formula & case & theory & remark & standard deviation over atoms of the initial-state Al 2p shift [eV] \\
\hline
non-crystalline Al$_2$O$_3$ layer over a non-crystalline InGa$_3$Zn$_2$O$_8$ underlayer & mean line of the regular Al atoms inside the amorphous Al2O3 in a stack & PBEsol on HSE06 geometries & one small model of the interface; the frozen core made Al's shifts 12% off in test molecules & 0.30 \\
Al2O3 on Ga-terminated GaAs(001) & mean line of the regular Al atoms inside the amorphous Al2O3 in a stack & PBEsol on HSE06 geometries & one small model of the interface; the frozen core made Al's shifts 12% off in test molecules & 0.35 \\